First-principles data

- (010) monoclinic IrTe$_{5}$ surface in No. 12, d$_{slab}$ = 10.2 Å: HSE06 calculated band gap 0.0 eV
- monoclinic Mo$_{3}$WSe$_{6}$S$_{2}$ in No. 8: HSE06+D3(BJ) calculated band gap 1.3 eV
- NbCoAs in Pnma, (010) surface, 5.6 Å film: PBEsol+DMFT calculated band gap 0.0 eV
- (110) tetragonal Ta$_{5}$WMo$_{4}$ surface in No. 123, d$_{slab}$ = 4.5 Å: r2SCAN+D3(BJ) calculated band gap 0.0 eV
- CaZnPb in P63mc: HSE06 calculated band gap 0.0 eV
- (100) tetragonal KCaAs surface in No. 129, d$_{slab}$ = 12.7 Å: HSE03 calculated band gap 1.3 eV
- monoclinic BaMg$_{2}$SbBi in No. 8: HSE06 calculated band gap 1.2 eV
- HfNbPd, thin film exposing the (100) face, film thickness ~8 Å, plane indexed on the ordered lattice, Ni replacing the outermost Pd atoms: HSE06 calculated band gap 0.0 eV
- trigonal La$_{2}$Pd$_{4}$InAl in No. 164: r2SCAN calculated band gap 0.0 eV
- tetragonal La$_{9}$Ga$_{4}$ in No. 87: HSE12s calculated band gap 0.0 eV
- (001) tetragonal Ti$_{8}$Nb surface in No. 139, d$_{slab}$ = 8.0 Å: HSE06 calculated band gap 0.0 eV
- CaNiAl, thin film exposing the (010) face, film thickness ~8 Å, plane indexed on the ordered lattice, Pt replacing the outermost Ni atoms: HSEsol calculated band gap 0.0 eV
- Au5Al, (10-10) film, about 13 Å thick ({11-20} on the underlying hexagonal axes), with Cu for the outermost Au: PBEsol calculated band gap 0.0 eV
- CaPd4P2 in P42/mnm, (001) surface, 5.5 Å film: HISS calculated band gap 0.0 eV
- (110) cubic TiV$_{2}$Mo surface in No. 225, d$_{slab}$ = 8.6 Å: HSE06 calculated band gap 0.0 eV
- Mg2Cd2STe3 in Cm: HISS calculated band gap 2.4 eV